{"compound": "defect zincblende P4Si3", "system": "(110)-plane biaxial strain: +1.5%", "method": "DFT (r2SCAN)", "mass density [g/cm3]": 2.578, "average distance from each atom to its closest neighbor [Å]": 2.278, "shortest bond length from Si to its first coordination sphere [Å]": 2.275, "longest Si–X distance (X = first-shell neighbor) [Å]": 2.293, "lattice strain perpendicular to the (110) planes [%]": -0.514}
{"compound": "HfIn2Sn intermetallic", "space_group": "I-4m2, no. 119", "method": "hybrid DFT (HSE06)", "lowest zone-center optical phonon frequency (negative if imaginary) [1/cm]": 70.14}
{"compound": "C2SiTi", "space_group": "Pmc21, no. 26", "method": "PBEsol on HSE06 bands + spin-orbit coupling", "direction-averaged μe at 300 K [cm²/(V s)]": 68.99, "hole mobility μh at 300 K (averaged over directions) [cm²/(V s)]": 197.4}
{"compound": "Ti3Sn intermetallic", "space_group": "Pm-3m, no. 221", "system": "-0.5% uniaxial strain parallel to [111]", "method": "rSCAN", "remark": "doubtful", "average band velocity magnitude at EF [10⁵ m/s]": 1.896}
{"compound": "strontium calcium indium nitride Sr2CaInN", "space_group": "P4/mmm, no. 123", "method": "hybrid DFT (HSE06)", "enthalpy of formation [eV atom⁻¹]": -0.49}
{"compound": "scandium indium gallium sulfide Sc6In2GaS3", "space_group": "C2/m, no. 12", "method": "DFT (LDA)", "mean density of states in a window of roughly ±0.4 eV centred on EF [states/eV per atom]": 0.509}
{"compound": "TiMoPtNi intermetallic", "space_group": "Pmmm, no. 47", "method": "DFT (r2SCAN)", "bulk resistivity at room temperature [μΩ cm]": 15.2}
{"compound": "platinum lead selenide PtPbSe", "space_group": "Pca21, no. 29", "method": "DFT (PBEsol)", "enthalpy of formation [eV atom⁻¹]": -0.37}